{"formula": "Zr2CSi", "sg": "Pmc21", "xc": "DFT (PBEsol)", "remark": "without LO-TO splitting", "ω_max(Γ) [cm⁻¹]": 454}
{"formula": "Sn2SSeTe2", "sg": "P3m1", "xc": "r2SCAN+D3(BJ)", "atomic volume [Å³ per atom]": 28.0}
{"formula": "Nb2VC3", "sg": "P4/mmm", "xc": "DFT (PBEsol)", "elastic constant C33 [GPa]": 694.8, "elastic constant C44 [GPa]": 176.7, "Poisson's ratio from the Hill-averaged bulk and shear moduli": 0.223, "aggregate compressional wave velocity V_P [km s⁻¹]": 9.084, "v_t (polycrystal) [km s⁻¹]": 5.421, "θ_D from elastic constants [K]": 819.3}
{"formula": "silver zinc indium selenide (AgZnInSe3)", "sg": "P1", "xc": "HISS", "atomic volume [Å³ per atom]": 26.0}
{"formula": "InSnSb2", "sg": "Cmmm", "xc": "mBEEF", "theoretical bandgap energy [eV]": 0.00}
{"formula": "intermetallic WIr4Al5", "sg": "P4/mmm", "xc": "OFR2", "atomic volume [Å³ per atom]": 13.7}
{"formula": "SnSiO4", "sg": "C2221", "xc": "DFT (PBEsol)", "θ_D from elastic constants [K]": 267.7}
{"formula": "zinc-blende MgTe", "xc": "PET-OMat-S (machine-learned potential)", "remark": "without LO-TO splitting", "ω_max(Γ) [cm⁻¹]": 224, "experiment": "MgTe (phase not stated): zone-centre TO phonon 235 cm⁻¹ (300 K, Raman spectroscopy)"}
{"formula": "rubidium potassium iridium chloride (Rb2KIrCl6)", "sg": "I4/m", "xc": "rMS-RPBEl", "theoretical direct band gap [eV]": 2.229}
{"formula": "intermetallic Ba2MgAl7", "sg": "P-4m2", "xc": "HSE06 hybrid DFT", "bulk modulus [GPa]": 51}
{"formula": "Ga5N2As3", "sg": "R3m", "case": "under 3 GPa pressure", "xc": "HSE06 hybrid DFT", "theoretical bandgap energy [eV]": 0.00}
{"formula": "intermetallic HfPt2Ga", "sg": "P63/mmc", "case": "+1.5% biaxial strain parallel to (11-20)", "xc": "r2SCAN meta-GGA", "density of states within about 0.2 eV of the Fermi energy [states/eV per atom]": 0.378, "E_strained − E_unstrained [meV/atom]": 6.707, "mean in-plane stress (negative in compression) [GPa]": 4.154}